First-principles data

Calculations on Ca2La2InSnGe4 in P2/m with MS2 yield a calculated Eg of 0.00 eV.